At the DD-RSH-CAM level, the Ce_{Al} defect in wurtzite aluminum nitride shows a nearest-neighbor Ce-N distance (charge state +1) of 2.14 Å, a Ce dopant offset from the lattice site at q = +1 of 0.06 Å, a nearest-neighbor Ce-N distance (charge state 0) of 2.24 Å and a Ce dopant offset from the lattice site at q = 0 of 0.01 Å.